DFT results

Within r2SCAN+rVV10, HBr adsorbed on bare hexagonal La2O3(0001) (intact molecule, surface coverage 0.83 nm^-2) (remark: at best metastable, as a reacted form is lower in r2SCAN+rVV10) is found to have a shortest bond from adsorbate Br to surface La of 3.37 Å and a largest change in Br-H bond length on adsorption of 0.012 Å.